Compound, Method, Remark, Result
Ag2BaGeS4 (001) deposited on ferroelectric orthorhombic HfO2 (100), r²SCAN+rVV10, -, work of interfacial separation 0.76 J/m2; minimum interfacial distance 2.64 angstrom; interfacial dipole -0.56 eV
Fe (110) bonded to WO3 (001), r²SCAN+rVV10, this method failed a lab check: a work of adhesion's change between two substrates, work of separation (WoS) 1.51 J/m2; Wad (capped at 2γ_metal) 1.51 J/m2; contact angle θ 118 deg